- ordered W0.5Mo0.5Si2 (space group I41/amd), (001) surface plane, 11.7 Å film: DFT-PBE work function Φ 4.5 eV
- PdZnAl4 (space group I422), (100) surface plane, 6.2 Å film: DFT-PBE work function Φ 4.4 eV